Within r2SCAN+rVV10, the (110) facet of monoclinic Ba3S4I2 in C2/c (outermost layer I, subsurface S) is found to have a Δz of surface I (positive away from the slab center) of 0.02 Å.

The (10-11) facet of TiP-type HfP in P63/mmc (outermost layer a half layer of P, subsurface P and Hf) was studied in r2SCAN, where its Δz of surface P (positive away from the slab center) equals 0.07 Å.